Computed values

- InAgSe2 (space group P3m1): r2SCAN+rVV10 density 6.50 g/cm³, energy above competing phases 36 meV/atom, cohesive energy 3.27 eV/atom [experimental value: InAgSe2 (I-42d): cohesive energy 3.122 eV per atom (mass spectrometry); InAgSe2 (chalcopyrite, I-42d): density 5.81 g/cm³ (X-ray)]
- MoOCl3 (space group P-421m): r2SCAN+U+rVV10 density 3.25 g/cm³, energy above competing phases -19 meV/atom [experimental value: MoOCl3 (monoclinic, P21/c): density 3.151 g/cm³ (single crystal, X-ray density, X-ray diffraction)]
- BeGeN2 (space group Pmc21): r2SCAN density 4.96 g/cm³, cohesive energy 5.08 eV/atom
- L12 Al3Sc: r2SCAN density 3.06 g/cm³, energy above competing phases -83 meV/atom, cohesive energy 4.18 eV/atom, states at Fermi level 0.30 per eV per atom [experimental value: density 3.032 g/cm³ (X-ray density)]
- GaCoGe2 (space group P3m1): r2SCAN density 7.18 g/cm³, energy above competing phases 58 meV/atom, cohesive energy 3.88 eV/atom, states at Fermi level 0.30 per eV per atom
- CoCuBa2N2 (space group P2/c): r2SCAN density 5.69 g/cm³, energy above competing phases -8 meV/atom, cohesive energy 4.24 eV/atom
- GaFe4ZnO8 (space group R3m): r2SCAN+U density 5.40 g/cm³, energy above competing phases 35 meV/atom
- CrCo2Li3O6 (space group P-3m1): r2SCAN+U density 4.84 g/cm³, energy above competing phases 5 meV/atom
- NbGaCoS4 (space group P21/m): r2SCAN+rVV10 density 4.28 g/cm³, energy above competing phases 74 meV/atom, cohesive energy 4.76 eV/atom, states at Fermi level 0.33 per eV per atom
- Na2FeSc3O7 (space group P63/mmc): r2SCAN+U density 3.84 g/cm³, energy above competing phases 29 meV/atom
- MnLiAs (space group P4/nmm): r2SCAN density 4.17 g/cm³, energy above competing phases -63 meV/atom, cohesive energy 3.27 eV/atom [experimental value: density 4.02 g/cm³ (LiMnP type, measured density)]
- GeSi2N4 (space group Fd-3m): r2SCAN density 5.01 g/cm³, energy above competing phases 95 meV/atom, cohesive energy 5.44 eV/atom
- InPtFeO5 (space group Cc): r2SCAN+U density 8.37 g/cm³, energy above competing phases 162 meV/atom
- Au2O3 (space group P21/m), spin-unpolarized: r2SCAN density 10.54 g/cm³, cohesive energy 3.18 eV/atom [experimental value: Au2O3 (Fdd2): density 11.33 g/cm³]
- Al3NiCo (space group P3m1): r2SCAN density 4.92 g/cm³, cohesive energy 4.52 eV/atom, states at Fermi level 0.519 per eV per atom
- WZnO3 (space group C2/c): r2SCAN+U density 8.78 g/cm³, energy above competing phases 104 meV/atom
- Ga2TaO3 (space group Cmcm): r2SCAN density 6.27 g/cm³, energy above competing phases 178 meV/atom, cohesive energy 5.61 eV/atom, states at Fermi level 0.17 per eV per atom
- ReOsCN3 (space group P21): r2SCAN density 13.12 g/cm³, energy above competing phases 572 meV/atom, cohesive energy 5.74 eV/atom, states at Fermi level 0.10 per eV per atom
- RhLaB (space group P21/c): r2SCAN density 7.36 g/cm³, energy above competing phases 72 meV/atom, cohesive energy 5.87 eV/atom, states at Fermi level 0.25 per eV per atom
- LiHgGa3Sb4 (space group P-43m): r2SCAN+rVV10 density 6.07 g/cm³, cohesive energy 2.69 eV/atom, states at Fermi level 0.003 per eV per atom
- NbLa2O5 (space group P4/m): r2SCAN density 6.01 g/cm³, energy above competing phases 51 meV/atom, cohesive energy 6.98 eV/atom, states at Fermi level 0.07 per eV per atom
- KCO3 (space group P21212): r2SCAN density 2.28 g/cm³, energy above competing phases 72 meV/atom, cohesive energy 4.92 eV/atom
- C16TeS2 (space group P1), no spin: r2SCAN+rVV10 density 2.62 g/cm³, cohesive energy 6.92 eV/atom
- TiNiBaO4 (space group I4/mmm): r2SCAN+U density 6.10 g/cm³, energy above competing phases 42 meV/atom
- Ta4N (space group P2/m): r2SCAN density 15.87 g/cm³, energy above competing phases 5 meV/atom, cohesive energy 7.94 eV/atom, states at Fermi level 0.48 per eV per atom
- FeCaO2 (space group C2/m): r2SCAN+U density 4.47 g/cm³, energy above competing phases 46 meV/atom
- SnTaO4 (space group C2): r2SCAN+rVV10 density 7.91 g/cm³, energy above competing phases 74 meV/atom, cohesive energy 6.38 eV/atom
- Au2Co2O5 (space group Cm): r2SCAN+U density 9.85 g/cm³, energy above competing phases 225 meV/atom, states at Fermi level 0.36 per eV per atom
- TaAuO4 (space group P-1): r2SCAN density 9.33 g/cm³, energy above competing phases 101 meV/atom, cohesive energy 5.55 eV/atom
- Mn3Te4 (space group Cmmm): r2SCAN density 6.03 g/cm³, cohesive energy 3.15 eV/atom, states at Fermi level 0.327 per eV per atom
- MoPdBa2Te4 (space group P-1): r2SCAN density 6.13 g/cm³, energy above competing phases 70 meV/atom, cohesive energy 4.02 eV/atom, states at Fermi level 0.31 per eV per atom
- ScYO3 (space group P63cm): r2SCAN density 4.52 g/cm³, energy above competing phases 24 meV/atom, cohesive energy 7.18 eV/atom [experimental value: ScYO3 (perovskite, Pnma): density 4.931 g/cm³ (from unit-cell volume)]